DFT results

crystal; case; method; remark; result
α-cristobalite SiO2(101) with 4.9 F per nm²; etch step (*O)3SiF + HCl(g) → (*O)2SiClF + *OH (HCl breaking the Si-O back bond), 1.63 nm² cell; transition-state theory on rev-vdW-DF2//r²SCAN+rVV10; r2SCAN+rVV10 missed its lab check on barriers; "log10 of the rate of crossing the barrier in s⁻¹ (from the gas at 1 Torr, per free site, 25 °C) -18.4; log10 of the rate of crossing the barrier in s⁻¹ (from the gas at 1 Torr, per free site, 250 °C) -9.5; log10 of the rate of crossing the barrier in s⁻¹ (from the gas at 1 Torr, per free site, 600 °C) -4.7; log10 of the rate constant of crossing the barrier in s⁻¹ (from the adsorbed state, 25 °C) -12.8; log10 of the rate constant of crossing the barrier in s⁻¹ (from the adsorbed state, 250 °C) -2.9"
Cl-covered Si(111); reaction H(g) + Cl* → HCl(g) (abstraction by a radical) at a surface Si atom, 1.15 nm² cell; transition-state theory on HSE06-D3(BJ)//r²SCAN+rVV10 with a CCSD(T) cluster correction; r2SCAN+rVV10 missed its lab check on barriers; "log10 of the rate of crossing the barrier in s⁻¹ (from the gas at 1 Torr, per free site, 400 °C) 2.3; log10 of the rate of crossing the barrier in s⁻¹ (from the gas at 1 Torr, per free site, 600 °C) 3.2; log10 of the rate of crossing the barrier in s⁻¹ (from the gas at 1 Torr, per free site, 800 °C) 3.8; log10 of the rate of crossing the barrier in s⁻¹ (from the gas at 1 Torr, per free site, 1000 °C) 4.2"